DFT results

Task: estimate the HSE06 on r2SCAN geometries result for an H atom (neighbours In at 2.18 Å (which has 5 O); nearest O at 2.67 and 2.68 Å; H at 0.884 Å) at an O vacancy holding two H (charge +1; as H2; the missing O was bonded to 2 In, 1 Ga and 1 Zn; nearest metals Zn at 2.2 Å, Ga at 2.3 Å, In at 2.6 Å, In at 2.6 Å and Ga at 3.2 Å) in low-density amorphous InGaZnO4 (4.75 g/cm³) (remark: a learned potential made the glass; this form is never the stable one in HSE06).
Answer: atomic s spin population ρ_s in the PAW sphere 0.067 electrons

Q: What does LAK on r2SCAN geometries give for an O atom (bonded to 2 In and 1 Ga; 2.80 Å from the defect) at an O vacancy holding one H (charge -1; as H on metal; the missing O was bonded to 4 In; nearest metals In at 2.0 Å, In at 2.1 Å, In at 2.2 Å, In at 2.8 Å and Ga at 3.3 Å) in amorphous In-Ga mixed oxide with a molar In-to-Ga ratio of 1:2 (remark: such values missed their lab check; a learned potential made the glass; metals trap two of the electrons, and in HSE06 such forms are almost never as stable as charge +1)?
A: The C_Q (e²qQ/h) of ¹⁷O is 5.15 MHz.

Task: estimate the optB88-vdW//rev-vdW-DF2 result for the reaction IrCl2* → IrCl* + Cl* on Ir(111) (remark: the same calculation in rev-vdW-DF2 missed its lab check; a bond is so stretched that an adsorbate may be little more than its pieces).
Answer: intrinsic activation energy of the surface step, from the adsorbed reactant 0.20 eV

Q: What does rev-vdW-DF2 give for atomic bromine adsorbed on Al-terminated Al3Ta(110)?
A: The ΔE_ZPE upon adsorption is 0.02 eV, the sum of net atomic Bader charges over the adsorbate is -0.81 e, the ΔWF on adsorption, 1.4 nm² per adsorbate is 0.28 eV and the top harmonic vibrational frequency of the adsorbed species is 139 cm⁻¹.

Q: What does B2GP-PLYP-D3(BJ)//ωB97X-D3(BJ) give for gaseous CuCl (name: copper monochloride)?
A: The IE_v is 10.12 eV.

Task: estimate the LAK on r2SCAN geometries result for an O atom (bonded to 3 In at 2.04 to 2.07 Å) in a-In–Ga–Zn–O with cation ratio In:Ga:Zn = 2:2:1 (quenched structure 2, no defects) (remark: such values missed their lab check; a learned potential made the glass).
Answer: C_Q (e²qQ/h) of ¹⁷O 3.70 MHz

Task: estimate the PBEsol + a Boltzmann size-effect model result for NiAs-type NiBi (grain-boundary-free, perfectly rough surfaces (p = 0), orientationally averaged) (remark: not checked against measurements; its bulk resistivity comes from a calculation that missed its lab check).
Answer: film resistivity ρ at t = 5 nm, T = 295 K 18.4 micro-ohm cm, film resistivity ρ at t = 10 nm, T = 295 K 14.1 micro-ohm cm, film resistivity ρ at t = 20 nm, T = 295 K 11.8 micro-ohm cm and film resistivity ρ at t = 50 nm, T = 295 K 10.4 micro-ohm cm

Task: estimate the r2SCAN result for a freestanding 0.86 nm (0001) film of Os (space group P63/mmc) (4-monolayer film, J ∥ [1-100], 300 K) (remark: not checked against measurements).
Answer: Sharvin conductance per width G_Sh/W at a Fermi-level offset of -0.2 eV 16.9 G₀/nm, Sharvin conductance per width G_Sh/W at a Fermi-level offset of -0.1 eV 16.1 G₀/nm, Sharvin conductance per width G_Sh/W at a Fermi-level offset of +0.1 eV 16.3 G₀/nm and Sharvin conductance per width G_Sh/W at a Fermi-level offset of +0.2 eV 17.9 G₀/nm